Computed values

According to rev-vdW-DF2, an adsorbed O atom on the Ta(110) surface (O areal density 1.6 nm⁻², minimum-energy site) has a height h of O above the top atoms of the bare surface of 1.13 Å, a distance between O and the closest Ta atom of 2.05 Å and a Bader charge on O of -1.20 e.
According to rev-vdW-DF2, a single O_Si defect 1.5 Å beneath the Si-terminated CoSi2(111) surface (remark: metastable, as the impurity lies over 1 eV lower away from the site) has a height h of O above the top atoms of the bare surface of -1.46 Å, an O offset from the lattice site of 0.07 Å, a distance between O and the closest Co atom of 2.17 Å, a distance between O and the closest Si atom of 2.59 Å, a Bader charge on O of -0.90 e and a Δr_max (host atoms) of 0.15 Å.